Computed values

When AlBr2Cl adsorbate on D0₂₃-type ZrAl3(110), Al termination is calculated with rev-vdW-DF2, the shortest adsorbate-to-substrate Al–Zr bond distance is 2.81 Å, the shortest bond from adsorbate Al to surface Al is 2.87 Å, the shortest adsorbate-to-substrate Br–Al bond distance is 2.64 Å, the shortest adsorbate-to-substrate Cl–Al bond distance is 2.39 Å, the longest Al-Br bond length in the adsorbate is 2.48 Å and the Al–Cl bond length in the adsorbate is 2.34 Å.